monoclinic Gd2Ni2O5 in P21/c, No. 14 was studied in r2SCAN+U, where its mean atomic volume equals 12.6 Å3/atom.
Within DFT (r2SCAN), rhombohedral B18C2Ti11 in R-3m, No. 166 is found to have a mean atomic volume of 8.7 Å3/atom.
Within DFT (r2SCAN), Sc3RhB2 in Cm is found to have a mean atomic volume of 14.9 Å3/atom.
monoclinic Ag2Fe5NaS9 in P21, No. 4 was studied in DFT (r2SCAN), where its mean atomic volume equals 21.7 Å3/atom.
orthorhombic MnPdZn in Pnma, No. 62 was studied in DFT (r2SCAN), where its mean atomic volume equals 14.4 Å3/atom.
Within r2SCAN+rVV10, Cu5InSe4 in P1 is found to have a mean atomic volume of 19.6 Å3/atom.
Within r2SCAN+rVV10, orthorhombic BHMg2O4 in Pnma, No. 62 is found to have a mean atomic volume of 8.8 Å3/atom.
trigonal HfTaW2 in P3m1, No. 156 was studied in DFT (r2SCAN), where its mean atomic volume equals 18.4 Å3/atom.
Within r2SCAN+U, triclinic BaO16V6 in P-1, No. 2 is found to have a mean atomic volume of 15.5 Å3/atom.
tetragonal AuBr3Cs in I4/mcm, No. 140 was studied in r2SCAN+rVV10, where its mean atomic volume equals 32.9 Å3/atom.
Within r2SCAN+rVV10, monoclinic Ge2MoS7 in Pc, No. 7 is found to have a mean atomic volume of 22.6 Å3/atom.
orthorhombic BaS3Zn2 in Pmmm, No. 47 was studied in DFT (r2SCAN), where its mean atomic volume equals 22.4 Å3/atom.
monoclinic BiIn5Se in P21/m, No. 11 was studied in r2SCAN+rVV10, where its mean atomic volume equals 28.3 Å3/atom.
orthorhombic Ge5O16Si3 in Cmmm, No. 65 was studied in HSEsol, where its mean atomic volume equals 8.5 Å3/atom.
tetragonal Be4Fe8Re2SiW in P4/mmm, No. 123 was studied in DFT (r2SCAN), where its mean atomic volume equals 11.3 Å3/atom.
MgSn2Sb2 in P63/mmc was studied in r2SCAN+rVV10, where its mean atomic volume equals 28.4 Å3/atom.